Simulation summary

Formula & Space group & Functional & Bulk modulus [GPa] \\
\hline
MgAu2 & I4/mmm, no. 139 & r2SCAN meta-GGA & 108 \\